Computed values

polar o-HfO2 with 3.12% of the cations replaced by Mg and 1.56% of the O sites left vacant as compensation, (001) layer biaxially strained by +1%, one Hf31MgO63 quasirandom cell, no configurational averaging by LDA (remark: not checked against measurements) => lattice constant a 5.226 Å, lattice constant b 5.025 Å, lattice constant c 4.976 Å
gas-phase dissociation GaH2(NMe2)⁺ → GaH2⁺ + NMe2 by ωB97M-V//ωB97X-D3(BJ) (remark: not checked against measurements) => dissociation energy at 0 K 2.50 eV
the reaction CHCHCHCHCHCH* → CHCHCHCH* + C2H2* on Mo(110) by RPBE//rev-vdW-DF2 (remark: not checked against measurements) => reaction energy (each species adsorbed separately) -1.09 eV
H2 adsorbed on Al-terminated θ-CuAl2(001) precovered with 2.7 (Cp) per nm², periodic surface cell of 1.83 square nanometres by rev-vdW-DF2 (remark: this method missed its lab check on clean surfaces) => adsorption energy (negative if bound) -0.08 eV
unsupported 4-cation-layer (001) slab cleaved from ferroelectric o-ZrO2 (Pca21), polar along c, 1×2 lateral cell, O²⁻ excess on the positive face and equal deficit on the negative face, each 1 per 53 Å² by r2SCAN+rVV10 (remark: not checked against measurements; it may have no barrier to the lower form; only metastable) => surface energy (mean of both faces) 2.10 J/m2, energy relative to the bulk monoclinic (P21/c) phase 910.8 meV per cation, energy above the lowest structure found for this film 97 meV per cation, vacuum level at the polarization's positive face minus that at its negative face -0.87 eV
wurtzite AlN with Lu on 16.7% of the cation sites, (0001) film at -1% biaxial strain, one quasi-random Al40Lu8N48 cell, single domain by LDA (remark: not checked against measurements) => piezoelectric constant e33 1.74 C/m², piezoelectric constant e31 -0.77 C/m², piezoelectric constant e15 -0.42 C/m², piezoelectric constant e31,f of a clamped film -1.52 C/m²
monoclinic (P21/c) ZrO2 with Ba on 3.12% of the cation sites and compensating vacancies on 1.56% of the O sites, clamped to the polar phase's (001) plane at -1% biaxial strain, in its own lowest orientation, one quasi-random Zr31BaO63 cell by PBEsol (remark: not checked against measurements) => shortest edge of the pseudocubic cell 5.002 Å, middle edge of the pseudocubic cell 5.223 Å, longest edge of the pseudocubic cell 5.333 Å
thermal ALD of Al3Ti on Al-terminated Al3Ti(110) from Ti(N(CH3)2)4, then Al(CH3)2Cl, then H2, doses: 10 Pa for 2 s then 100 Pa for 10 s then 100 Pa for 10 s, with 5 s purges by a mean-field microkinetic model on r2SCAN+rVV10//rev-vdW-DF2 (worse than guessing on published processes) (remark: this model missed its lab check; the model has no sink for the precursor's carbon, so any that stays limits growth; saturation is unsure, as dense layers rebuild the surface; no growth of Al3Ti, with solid TiC favoured; that may be false, as this functional puts deposition too far uphill) => net Al growth per cycle (100 °C) 0.00 atoms/nm², net Ti growth per cycle (100 °C) 0.00 atoms/nm², net Al growth per cycle (200 °C) 0.00 atoms/nm², net Ti growth per cycle (200 °C) 0.00 atoms/nm²
LaRuSi3 (I4mm), r2SCAN structure by PBEsol => mean Fermi velocity 5.95 ×10⁵ m/s
CsCl-type NiAl(110)–F–CsCl-type NiAl(110) junction with 3.4 F atoms per nm², stacking from bottom to top, close-packed rows parallel by r2SCAN (remark: an idealized interface) => net Bader charge per area of the F -3.6 e/nm²
dimer-reconstructed (100) face of Si0.5Ge0.5 with OH bound to each dimer's silicon atom and H to its germanium partner, alternating sides along the row, etch step (*Ge)(*GeH)(*Si)Si(OH) + HF(g) + H2O(g) → (*Ge)(*GeH)(*Si)SiF + H2O(g) + H2O(g) (HF replacing OH, with H2O as the proton's relay), Si site with initial bond lengths Si–O 1.66 Å, Si–Si 2.36 Å, Si–Ge 2.40 and 2.47 Å, cleavage of the 1.66 Å bond, 1.22 nm² surface cell by rev-vdW-DF2//r2SCAN+rVV10 (remark: not checked against measurements; one random arrangement of the alloy) => co-adsorption energy of both molecules before reaction (negative if bound) -1.25 eV, reaction energy (from the separated reactants to the separated products) -0.38 eV, reaction energy (from the separated reactants to the adsorbed products, before desorption) -1.12 eV, desorption energy of both gaseous products 0.73 eV
Si_Co substitutional defect at the coincidence-site interface of B20-type CoSi(001) and Ti-terminated TiN(111), 1 antisite/1.15 nm², 6:15 surface-cell match, twist angle 0°, strain in TiN of 1.5% and -2.4% by RPBE (remark: the same calculation in r2SCAN missed its lab check; an idealized interface, with no sites tried inside the TiN; the interface was relaxed in a higher electronic state; the conductor would break within itself first) => Rice-Wang change in the work of separation per antisite atom (negative if embrittling) (antisite atom on the CoSi fracture surface) -0.48 eV